1. tetragonal NiHgZn2 (P4/mmm, No. 123): PET-OMat-S (machine-learned potential) elastic constant C44 2.92 GPa, Poisson's ratio (Hill) 0.406